| compound | symmetry | functional | result |
|---|---|---|---|
| CaCuF4 | No. 140 | r2SCAN+rVV10 | bulk modulus K 92 GPa |
| TiVGaC | P-6m2 | DFT (PBEsol) | resistivity ρ at 300 K 36 μΩ·cm |
| LaCo2B2N | No. 139 | r2SCAN meta-GGA | resistivity ρ at 300 K 23 μΩ·cm |
| VSbO4 (vanadium antimonate) | No. 11 | r2SCAN meta-GGA | optical permittivity ε_opt 4.59 |
| TiO(OH)2 (titanyl hydroxide) | No. 38 | r2SCAN+D4, at 0 K, by one route | spontaneous polarisation 82.3 μC/cm2 |
| BaRhPdPt3 | P-6m2 | r2SCAN meta-GGA | net magnetic moment μ 0.0 Bohr magnetons per atom |
| CaHSeI | No. 62 | r2SCAN+rVV10 | theoretical density 3.61 g/cm³; signed distance to the hull of all other phases (positive above) 4 meV per atom; cohesion energy 3.45 eV/atom |
| SbSF | No. 62 | rev-vdW-DF2 | volume per atom 22 Å³/atom |
| SrPO3F (strontium monofluorophosphate) | No. 14 | r2SCAN meta-GGA | E_f -3.1 eV/atom |
| KCa2YO4 | No. 65 | r2SCAN+rVV10 | theoretical VBM–CBM gap 4.0 eV |
| WOSCl | No. 5 | r2SCAN+rVV10 | net magnetic moment μ 0.0 Bohr magnetons per atom |
| ScPO4 (scandium orthophosphate) | No. 63 | r2SCAN+D4 | E_f -3.1 eV/atom |
| Li2B3N3Br2 | P321 | r2SCAN+rVV10 | net magnetic moment μ 0.0 Bohr magnetons per atom |
| ThSe3 (thorium triselenide) | No. 11 | r2SCAN meta-GGA | optical permittivity ε_opt 6.44 |
| LuScS2 | No. 141 | r2SCAN meta-GGA | pressure coefficient dν/dP of the highest optical mode at Γ 5.89 cm⁻¹ per GPa; Grüneisen parameter γ of the highest Γ-point mode 1.98; dω/dP of the highest Raman-active mode 5.89 cm⁻¹ per GPa; minimum Grüneisen parameter of zone-center modes above 50 cm⁻¹ 0.71; bulk modulus K under hydrostatic loading 107 GPa; highest zone-centre vibrational wavenumber excluding the longitudinal-optical (LO) shift 318 cm^-1 |
| CaNbO2N (calcium niobium oxynitride) | No. 100 | r2SCAN+rVV10 | net magnetic moment μ 0.0 Bohr magnetons per atom |